Simulation summary

r2SCAN+rVV10 run on Ge8Te7Se [R3m], (11-20) surface finished: ionisation energy I at the semilocal level = 4.58 eV, χ (semilocal DFT) = 4.15 eV
r2SCAN+rVV10 run on MnB11S12O54 [P1] finished: cell volume per atom = 11 Å^3/atom
r2SCAN+rVV10 run on SnXe7I8F56(13-1) surface [C2/m] (remark: perhaps lowered by a distortion) finished: surface energy γ = 0.1 J m⁻²
r²SCAN run on Hf4O(001) surface [Cmce] (remark: on (001), next to Hf) finished: DFT-r2SCAN reaction barrier for N2 dissociation from the adsorbed molecular precursor = 0.71 eV, energy of dissociatively adsorbed N2 with adjacent fragments, using the r²SCAN functional = -5.91 eV
a fit to the RPA's screening (on r2SCAN's bands) run on Sn2MgO3 [Pnma] finished: reciprocal screening length = 1.24 Å⁻¹
r²SCAN run on W2O4(PO4) [P212121] (remark: with most of the surface rearranged) finished: elongation of the equilibrium crystal habit = 1.01, equilibrium morphology flatness = 1.105, proportion of the equilibrium particle surface occupied by the dominant facet type = 28 %, surface energy weighted by Wulff facet area fractions = 1.13 J m⁻², nanoparticle formation energy (size 5 nm) = -2.220 eV atom⁻¹, ECS sphericity = 0.95
r²SCAN run on GaCu3(0001) surface [P63/mmc] (remark: on (0001), next to Cu) finished: ΔE‡_diss from CH4(g) (r²SCAN) = 1.753 eV, transition-state (TS) energy for CH4 splitting at the r2SCAN level = 1.75 eV, energy of dissociatively adsorbed CH4 with adjacent fragments, using the r²SCAN functional = 0.79 eV
r2SCAN+rVV10 run on In36TcTe18Se17 [P3m1] finished: density = 5.70 g/cm3, energy relative to competing phases = 62 meV atom⁻¹, cohesive energy per atom = 3.15 eV atom⁻¹
r2SCAN+rVV10 run on Ga4GeSb2Te [I-42m] finished: energy separation to the next conduction band at the CBM = 0.63 eV, minimum VB1–VB2 splitting over states near the VBM = 0.00 eV, m_h* along the lightest direction = 0.28 m₀, m_h* along the heaviest direction = 0.31 m₀, splitting between the spin-up and spin-down valence band maxima = 0.00 eV, splitting between the top two valence bands at the VBM = 0.00 eV
r²SCAN run on Ca3TeO6 [P21/c] finished: total magnetic moment per atom = 0.0 Bohr magnetons per atom
r²SCAN run on Hf2ON2 [P1] finished: density = 10.49 g/cm3, energy relative to competing phases = -3 meV atom⁻¹, cohesive energy per atom = 7.50 eV atom⁻¹
the study of a defect (r2SCAN+rVV10, against HSE06's band edges) run on Ag2S3 [Fdd2], Ge on S's site finished: defect formation enthalpy at mid-gap E_F under the growth conditions most favourable to the defect = 1.34 eV
r2SCAN+rVV10 run on Y2ThN [Immm], (013) surface finished: workfunction = 3.5 eV
r²SCAN run on Y4CoGa12 [Im-3m], interstitial Si finished: change in cell volume induced by one extra silicon atom = 22.4 Å3, net spin moment change of the simulation cell after inserting one silicon atom = 0.00 μB
r²SCAN run on PtRu2U [P4/mmm] finished: formation energy from the elements = -0.5 eV atom⁻¹
G0W0 with spin-orbit coupling run on Zr3Ca2O8 [C2/m] finished: calculated bandgap = 6.2 eV